Computed values

1. α-cristobalite SiO2(101) slab bearing 4.9 single silanols (≡Si-OH) per square nanometer of surface, band of the bend of OH bonded to Si (mixed with the Si-O stretch of OH bonded to Si; motion of the slab's own bonds; one mode per cell) at the reacting site before the step O-H* + SiH2I2 → O-SiH2I* + HI, 1.6 nm² cell: DFT (PBEsol) (remark: not checked against measurements; rough, from few k-points) infrared intensity per cell, sum of the two in-plane polarizations 110 km/mol
2. a-InGaZnO4 (6.9 OH/nm²), band of the bend of OH bonded to In and Zr (the higher in wavenumber of 2 such; one mode per cell) at the reacting site before the step O-ZrCl3* + H2O → O-ZrCl2(OH)* + HCl (earlier: ZrCl4 binds at O-H and loses Cl as HCl), 1.2 nm² cell: rev-vdW-DF2 (remark: not checked against measurements; one small patch, and a learned potential made the glass; other bonds also changed, which the equation doesn't show) IR intensity per cell with the field normal to the surface 13 km/mol
3. bare Mo(110), band of the in-plane vibration of H bonded to three Mo (the lower in wavenumber of 2 such; one mode per cell) at the reacting site after the step C5H5* → C5H4* + H* (earlier: Cp is adsorbed alone), 1.1 nm² cell: rev-vdW-DF2 (remark: not checked against measurements; the product may have lower forms) IR intensity per cell with the field normal to the surface 0.2 km/mol
4. otherwise hydrogen-covered silicon (110) face, band of the antisymmetric Ge-H stretch of GeH3 bonded to Ge (2 modes per cell) at the reacting site after the step Ge2H6(g) → Ge2H5* + H* (at two bonded surface atoms (bare Si and bare Si)), 1.3 nm² cell: DFT (PBEsol) (remark: not checked against measurements; the product may have lower forms) IR intensity per cell with the field normal to the surface 35 km/mol